Calculated properties

We ran AMSET without the carriers' screening of phonons (r²SCAN's bands fitted to HSE06's, with spin-orbit coupling) on AlScCO (P6_3mc, #186) and found that its fraction of electron scattering due to polar phonons in the pure crystal at 900 K is 97 %, its n-type power factor anisotropy at 900 K (AMSET, best-axis peak over worst-axis value at the same doping) is 30.1, its AMSET power factor at 900 K and optimal electron doping along the most favourable axis is 36.8 μW/(cm K²), its n-type electrical conductivity from AMSET at a carrier density of 10¹⁹ cm⁻³ and T = 900 K is 14 S/cm and its μ_e (n = 10¹⁹ cm⁻³, 900 K, AMSET) is 9 cm²/Vs.
We ran r²SCAN's bands fitted to HSE06's (with spin-orbit coupling) on SnGa4Sb2Se (I-42m, #121) and found that its HSE06+SOC band gap of the bands used is 0.59 eV.
When the (12-38) surface of Mo3Nb4Ti (R-3m, #166) is calculated with DFT-PBEsol, the work function φ is 3.93 eV.
When Ir5Mn (P2/m, #10) is calculated with r²SCAN+rVV10, the ρλ is 8.5 10⁻¹⁶ Ω m², the ρλ along the best axis is 6.5 10⁻¹⁶ Ω m², the resistivity × electron MFP, worst axis is 15.7 10⁻¹⁶ Ω m² and the transport spin polarization (negative if minority spins dominate) is 0.00 %.
When the (10-10) surface of Sn2Pd3Ba (P6mm, #183) is calculated with DFT (r2SCAN), the surface energy σ is 0.68 J/m^2.
We ran DFT (r2SCAN) on Cu4PdTb (P-6m2, #187) and found that its V/N is 15.2 Å³ per atom.
We ran r²SCAN+rVV10 on Cu2MgSiTe3Se (Cm) and found that its V/N is 25.9 Å³ per atom.
We ran DFT (r2SCAN) on the (201) surface of ZrNbSi (Pnma) and found that its surface energy σ is 2.46 J/m^2.
When Sn2AgAs3 (Cc, #9) is calculated with r²SCAN+rVV10, the ρ is 5.77 g/cm3, the energy relative to competing phases is 39 meV per atom, the cohesive energy (E_coh) is 3.24 eV per atom and the density of states at the Fermi energy is 0.02 per eV per atom.
We ran r²SCAN+rVV10 on the (10-16) surface of Th3BaAs4 (P6_3/mmc, #194) and found that its work function φ is 3.22 eV.
When TaGaO4 (I4_1md, #109) is calculated with hybrid DFT (HSE06), the strongest IR peak position in HSE06 is 225 cm^-1, the HSE06 I_IR of the most intense line is 1910 km/mol per formula unit, the total IR intensity per unit volume (HSE06) is 114.51 km/mol per Å³, the HSE06 IR intensity ratio I_max/ΣI is 26 % and the frequency of the highest optical mode at Γ calculated with the HSE06 hybrid functional, neglecting LO–TO splitting is 879 cm^-1.
When Nb3P (I-4, #82) is calculated with DFT (r2SCAN), the V/N is 16.5 Å³ per atom.